{"formula": "amorphous indium gallium zinc oxide with an atomic ratio of In:Ga:Zn = 2:1:3", "case": "O atom (neighbours Zn at 1.90 Å (which has 4 O), In at 2.08 Å (5 O), In at 2.15 Å (6 O), In at 2.28 Å (6 O)), defect-free, quenched sample 3, 1 eV broadening, energy scale calibrated to ZnO's measured peak", "xc": "r²SCAN with half a core hole", "remark": "such values missed their lab check; a learned potential made the glass", "peak energy of the O K-edge absorption (5th of 5 peaks) [eV]": 545.8}
{"formula": "amorphous indium gallium zinc oxide with an atomic ratio of In:Ga:Zn = 3:1:2", "case": "O atom (neighbours Ga at 1.85 Å (which has 4 O), Zn at 2.00 Å (3 O), In at 2.05 Å (5 O), Zn at 2.42 Å (6 O); 2.78 Å from the defect) at an O vacancy (charge 0; the missing O was bonded to 1 In and 2 Zn; nearest metals Zn at 1.7 Å, Zn at 1.8 Å, In at 1.8 Å, In at 3.2 Å and Ga at 3.5 Å), 1 eV broadening, energy scale calibrated to ZnO's measured peak", "xc": "LAK with a full core hole on r²SCAN geometries", "remark": "such values missed their lab check; a learned potential made the glass", "peak energy of the O K-edge absorption (5th of 5 peaks) [eV]": 545.1}
{"formula": "non-crystalline Ga-Zn oxide of metal composition Ga:Zn = 5:1", "case": "O atom (neighbours Ga at 1.85 Å (which has 5 O), Ga at 1.87 Å (4 O), Ga at 2.02 Å (5 O); 1.45 Å from the defect) at an O vacancy (charge +2; the missing O was bonded to 3 Ga; nearest metals Ga at 1.8 Å, Ga at 2.0 Å, Ga at 2.4 Å, Ga at 3.2 Å and Ga at 3.2 Å), 1 eV broadening, energy scale calibrated to ZnO's measured peak", "xc": "LAK with a full core hole on r²SCAN geometries", "remark": "such values missed their lab check; a learned potential made the glass", "peak energy of the O K-edge absorption (5th of 5 peaks) [eV]": 546.2}
{"formula": "amorphous In-Ga-Zn oxide (In:Ga:Zn = 4:2:3)", "case": "O atom (neighbours In at 2.06 Å (which has 5 O), In at 2.15 Å (6 O), In at 2.25 Å (5 O)), defect-free, quenched sample 6, 1 eV broadening, energy scale calibrated to ZnO's measured peak", "xc": "LAK with a full core hole on r²SCAN geometries", "remark": "such values missed their lab check; a learned potential made the glass", "peak energy of the O K-edge absorption (5th of 5 peaks) [eV]": 547.3}
{"formula": "non-crystalline In-Ga oxide of metal composition In:Ga = 1:5", "case": "O atom (neighbours Ga at 1.83 Å (which has 4 O), Ga at 1.95 Å (5 O), In at 2.07 Å (4 O); 2.74 Å from the defect) at an O vacancy (charge +2; the missing O was bonded to 1 In and 2 Ga; nearest metals Ga at 2.2 Å, Ga at 2.4 Å, Ga at 2.8 Å, Ga at 2.8 Å and In at 2.9 Å), 1 eV broadening, energy scale calibrated to ZnO's measured peak", "xc": "LAK with a full core hole on r²SCAN geometries", "remark": "such values missed their lab check; a learned potential made the glass", "peak energy of the O K-edge absorption (5th of 5 peaks) [eV]": 546.3}